Calculated properties

Formula; Symmetry; Functional; Result; experiment
Ti3Pd3BeSi2; P-62m; r²SCAN; "volumetric mass density 6.89 g cm⁻³; E_coh 5.14 eV/atom; Fermi-level density of states 0.50 per eV per atom"; -
Co3Cr2F15; C2/c; r²SCAN+U; "volumetric mass density 3.97 g cm⁻³; E_compound − E_competing phases 0 meV per atom"; -
cerussite (PbCO3); Pnma; r²SCAN+rVV10; "volumetric mass density 6.73 g cm⁻³; E_compound − E_competing phases -84 meV per atom; E_coh 5.40 eV/atom"; density = 6.6 g/cm³ (cerussite, average for mineral), cohesive energy = 2358.3 kJ/mol, or 4.8884 eV per atom (298.15 K, atomisation enthalpy at 298 K)
WRu4Al3; Im-3m; r²SCAN; "volumetric mass density 10.15 g cm⁻³; E_compound − E_competing phases 46 meV per atom; E_coh 6.11 eV/atom; Fermi-level density of states 0.51 per eV per atom"; -
Yb2Ni12P7; P-6; r²SCAN; "volumetric mass density 8.29 g cm⁻³; E_compound − E_competing phases -13 meV per atom; E_coh 4.76 eV/atom; Fermi-level density of states 0.76 per eV per atom"; -
Mn3Pb2; Ibam; r²SCAN; "volumetric mass density 8.95 g cm⁻³; E_compound − E_competing phases 226 meV per atom; E_coh 2.84 eV/atom; Fermi-level density of states 0.61 per eV per atom"; -
Ba3Fe2F10; I4/mmm; r²SCAN; "volumetric mass density 5.07 g cm⁻³; E_coh 5.08 eV/atom"; -
Cs2MnBr4; Cmc21; r²SCAN+U+rVV10; "volumetric mass density 3.61 g cm⁻³; E_compound − E_competing phases 93 meV per atom"; Cs2MnBr4 (orthorhombic, Pnma): density = 3.92 g/cm³ (X-ray density)
Hf4Ge2Te3; P63/mmc; r²SCAN+rVV10; "volumetric mass density 9.56 g cm⁻³; E_compound − E_competing phases 64 meV per atom; E_coh 5.53 eV/atom; Fermi-level density of states 0.61 per eV per atom"; -
NaRhZn2P; P4/nmm; r²SCAN+rVV10; "volumetric mass density 5.88 g cm⁻³; E_compound − E_competing phases 147 meV per atom; E_coh 3.15 eV/atom; Fermi-level density of states 0.26 per eV per atom"; -
Nd2Zn4Ga2As7; P-3m1; r²SCAN; "volumetric mass density 5.86 g cm⁻³; Fermi-level density of states 0.175 per eV per atom"; -
ScVNi2Si2; Pmn21; GGA-PBE; "volumetric mass density 5.53 g cm⁻³; E_compound − E_competing phases 37 meV per atom; E_coh 5.40 eV/atom; Fermi-level density of states 0.35 per eV per atom"; -
NaBiTi2O6; R3; GGA-PBE; "volumetric mass density 5.79 g cm⁻³; E_compound − E_competing phases 18 meV per atom; E_coh 5.70 eV/atom"; Na0.5Bi0.5TiO3 (alloy, rhombohedral perovskite, R3c): density = 6.01 g/cm³ (ceramic, X-ray density, powder XRD Rietveld)
CsAuS3; P21/m; r²SCAN+rVV10; "volumetric mass density 4.98 g cm⁻³; E_compound − E_competing phases 28 meV per atom; E_coh 3.31 eV/atom"; -
Au4P2S6; P1; optB86b-vdW; volumetric mass density 6.64 g cm⁻³; -
Cs2ScF5; P4/mmm; r²SCAN; "volumetric mass density 3.66 g cm⁻³; E_coh 4.91 eV/atom"; -